Within r²SCAN+rVV10, CdPbS2 [P3m1] (on the lattice of CdHgS2) (remark: without LO-TO splitting) is found to have a highest zone-center phonon of 339 cm-1.
Within PBE+D3, ordered In0.5Al1.5O3 [R32] (-1% biaxial strain in the (0001) plane) is found to have a calculated smallest direct gap of 3.934 eV.
Within PBE, Fe7Ge4 [P-6m2] (+1% biaxial strain in the (11-20) plane, other dimensions held) is found to have a magnetic moment of 1.20 μB/atom.
KNaO8I2 [R-3m] was studied in MACE-MPA-0 (machine-learned potential), where its formation energy equals -0.85 eV/atom.
NiAg2Cu4 [I4mm] (at 4 GPa) was studied in PET-OMat-S (machine-learned potential), where its volume equals 13.0 Å³/atom.
Within revTPSS, Fe2Pt3Ni3 [P4mm] (+2% uniaxial strain along [001]) is found to have a magnetic moment of 1.17 μB/atom.
Within r2SCAN, Ti2TaVSi4 [Pmmm] is found to have a lattice constant a of 3.514 Å, a lattice constant b of 4.393 Å, a lattice constant c of 7.447 Å, a density of 6.354 g/cm³, a mean distance to the nearest neighbour of 2.541 Å and a shortest distance from Ta to its first shell of neighbours of 2.604 Å.
Within PBEsol, perovskite-type RbNbO3 [Amm2] (+2% biaxial strain in the (001) plane) is found to have a longest distance from Nb to its first shell of neighbours of 2.271 Å and a strain normal to the (001) plane of -0.952 %.